Computed values

PBE+D3(BJ) run on orthorhombic lanthanum diantimonide (Cmce, no. 64), (110)-oriented surface, film 9.0 angstroms in thickness (remark: doubtful) finished: vacuum work function = 3.24 eV